We ran DFT-r2SCAN on MoIrSiGe (Pmm2) (at 6 GPa) and found that its computed bandgap energy is 0.00 eV.